Within HSE06 on r²SCAN geometries, an O atom (bonded to 2 In and 1 Ga; 3.53 Å from the defect) at interstitial H (charge +1; as a hydroxyl; nearest metals In at 2.6 Å, Zn at 2.7 Å, In at 2.8 Å, Ga at 3.0 Å and In at 3.1 Å) in low-density a-InGaZnO4 (ρ = 5.53 g/cm³) (remark: such values missed their lab check; a learned potential made the glass) is found to have a ¹⁷O quadrupole coupling constant (C_Q) of 5.90 MHz.